Computed values

With SevenNet-0 (machine-learned potential), we obtain for zinc-blende CdSe (space group F$\bar{4}$3m, #216) (+1.5% [111] uniaxial strain) a strain-induced change in total energy of 0.998 meV per atom and a uniaxial stress (tension positive) of 0.719 GPa.

Calculations on wurtzite AlP (space group P6$_3$mc, #186) (ε$_{biax}$ = -0.8% in the (0001) plane) with GGA-PBEsol yield a strain-induced change in total energy of 1.575 meV per atom and a half-trace of the in-plane stress tensor (compression negative) of -1.544 GPa.